Computed values

clean (110) surface of InP, surface In atom (bonded to 2 P, and to O of the adsorbate; 0.6 Å below the adsorbate-free surface's top heavy atom) beside reacted RuO4 (split into O3Ru (on In and P) and O (on In and P)), surface coverage 0.68 nm⁻²
functional: HSE06 ΔSCF on r²SCAN+rVV10 geometries
remark: its lab check passed, but had no case like this; its calibration, in a metal, may not carry over; other products may be lower
E_B(In 3d5/2) (adsorbate-free surface E_vac = 0, calibrated to one experimental line): 450.05 eV

hydroxylated (111)-oriented slab of bixbyite In2O3 with 3.4 bridged OH groups per nm², surface In atom (bonded to 5 O, and to Cl of the adsorbate; 1.3 Å below the adsorbate-free surface's top heavy atom) beside reacted HfCl4 (split into Cl3Hf (on In and O) and Cl (on In)), surface coverage 0.56 nm⁻²
functional: r²SCAN ΔSCF on r²SCAN+rVV10 geometries
remark: its lab check passed, but had no case like this; its calibration, in a metal, may not carry over; other products may be lower
E_B(In 3d5/2) (adsorbate-free surface E_vac = 0, calibrated to one experimental line): 448.72 eV

hydroxylated (111)-oriented slab of bixbyite Y2O3 with 3.1 bridged OH groups per nm², In atom (in C2H6In; bonded to 2 C, and to 2 O of the surface) of the adsorbed product of the step O-H* + InMe3 → O-InMe2* + CH4, surface coverage 0.52 nm⁻²
functional: HSE06 ΔSCF on r²SCAN+rVV10 geometries
remark: its lab check passed, but had no case like this; its calibration, in a metal, may not carry over; the product may have lower forms
E_B(In 3d5/2) (adsorbate-free surface E_vac = 0, calibrated to one experimental line): 448.41 eV

clean (110) surface of InAs, surface In atom (bonded to 3 As, and to O of the adsorbate; 0.6 Å below the adsorbate-free surface's top heavy atom; one of 2 alike) beside the adsorbed product of the step MoO2Cl2 → MoO2Cl* + Cl*, surface coverage 0.64 nm⁻²
functional: r²SCAN ΔSCF on r²SCAN+rVV10 geometries
remark: its lab check passed, but had no case like this; its calibration, in a metal, may not carry over; the product may have lower forms
E_B(In 3d5/2) (adsorbate-free surface E_vac = 0, calibrated to one experimental line): 449.11 eV

Ir(111) surface with a 1/4 ML (2×2) oxygen overlayer in fcc hollow sites, In atom (bonded to 3 Cl, and to 3 Ir of the surface) of intact adsorbed InCl3, surface coverage 0.98 nm⁻²
functional: PBEsol ΔSCF on r²SCAN+rVV10 geometries
remark: its lab check passed, but had no case like this; partly dissociated, with a bond stretched by over 18%; its calibration, in a metal, may not carry over
In 3d5/2 binding energy (referenced to the Fermi level, calibrated to one measured line): 444.09 eV